HfO2 (Pca21), La on Hf's site, net spin 3 μB at charge +2 and 2 μB at charge +1
functional: DFT-HSE06
remark: the same atoms are lower as another defect; the spin is unsure; the host itself traps this carrier about as well
(+/2+) double donor level above the valence band: 0.39 eV
(+/2+) double donor level below the conduction band: 5.70 eV

4H-silicon carbide, vacant C site next to a vanadium atom occupying a Si lattice site, in its lowest form at each charge
functional: HSEsol
remark: the spin is unsure; not checked against measurements
(-/0) acceptor level above the valence band: 1.70 eV
rate of change with pressure of E_T − E_V for the (0/-1) level: -3 meV/GPa
rate of change with pressure of E_C − E_T for the (0/-1) level: 5 meV/GPa